Computed values

## Ga-Zn-O in the amorphous phase (Ga:Zn at. ratio 1:5), Zn atom (bonded to 4 O; 2.96 Å from the defect) at interstitial H (charge +1; as a hydroxyl; nearest metals Zn at 2.3 Å, Zn at 2.5 Å, Zn at 2.5 Å, Zn at 2.6 Å and Zn at 2.7 Å)
DFT (r2SCAN) results
remark: not checked against measurements; a learned potential made the glass; without the cell's charged background, about 0.2 eV higher per unit of positive charge; with the core hole its sign may differ
initial-state Zn 1s core-level binding energy shift relative to the Zn average in the defect-free film: 0.09 eV
initial-state contribution to the Zn 1s binding energy shift, referenced to the same atom with no defect present: 0.12 eV

## amorphous In-Zn oxide (In:Zn = 1:3), Zn atom (bonded to 4 O; 3.18 Å from the defect) at interstitial H (charge +1; as a hydroxyl; nearest metals Zn at 2.3 Å, Zn at 2.5 Å, In at 2.6 Å, In at 2.9 Å and Zn at 2.9 Å)
DFT (r2SCAN) results
remark: not checked against measurements; a learned potential made the glass; includes a lasting rearrangement of the glass; without the cell's charged background, about 0.2 eV higher per unit of positive charge; with the core hole its sign may differ
initial-state Zn 1s core-level binding energy shift relative to the Zn average in the defect-free film: -0.09 eV
initial-state contribution to the Zn 1s binding energy shift, referenced to the same atom with no defect present: 0.07 eV